First-principles data

Q: What does r²SCAN+rVV10 give for Rb6HgSe4 (P63mc, no. 186)?
A: The electron mass (in the ab plane) is 0.32 m_e and the electron mass (along c) is 0.37 m_e.

Task: estimate the r²SCAN+rVV10 result for Mg2ScCl6 (P-1, no. 2).
Answer: electron mass (along b) 3.3 m_e and electron mass (at 14° from [10−1]) 34 m_e

Task: estimate the r²SCAN+rVV10 result for Sr5Sn2As6 (Pbam, no. 55).
Answer: electron mass (along c) 0.13 m_e, electron mass (along b) 0.22 m_e and electron mass (along a) 0.24 m_e

Q: What does r2SCAN give for Na4TcO5 (P-1)?
A: The electron mass (at 16° from a) is 5.5 m_e and the electron mass (at 5° from b) is 33 m_e.